ScAuSn (Pnma, no. 62); revTPSS (remark: doubtful: it includes the strain energy of another functional's geometry); energy relative to the P-62m phase 4.28 meV per atom
HgScAu (Cmcm, no. 63); LDA (remark: doubtful: it includes the strain energy of another functional's geometry); energy relative to the P-62m phase -35.65 meV per atom
BaSb (Fm-3m); HSE06 (remark: doubtful: it includes the strain energy of another functional's geometry); energy relative to the P-62m phase 426.5 meV per atom